Computed values

am-InGaZnO<sub>4</sub>, Zn atom (bonded to 5 O at 1.92 to 2.44 Å), undefected host, quenched structure no. 7 by r2SCAN with semicore states (remark: such values missed their lab check; a learned potential made the glass) => zinc-67 quadrupolar coupling C_Q -28.3 MHz
amorphous SiO<sub>2</sub> surface carrying 4.1 × 10¹⁴ OH/cm², band of the bend of OH bonded to Si (the 3rd highest in wavenumber of 3 such; 4 modes per cell) at the reacting site before the step O-H* + SiMe3Cl → O-SiMe3* + HCl, 1.5 nm² surface cell by DFT (PBEsol) (remark: not checked against measurements; one small patch, and a learned potential made the glass; rough, from few k-points) => integrated IR absorption intensity per cell, summed over both in-plane polarisations 1000 km/mol